Computed values

Task: estimate the HISS result for an O-vacancy defect with NH added, near the a-HfO2/a-SiO2 heterointerface (depth in a-HfO2 = 1.2 Å, relative to interface 1) (remark: one site in one model; a metastable level in HSE06; the passivant doesn't stay bonded at the defect; includes a wider rearrangement of the stack; the same calculation in HSE06 missed its lab check).
Answer: transition level above valence band of amorphous HfO2 (+3/+2) 2.72 eV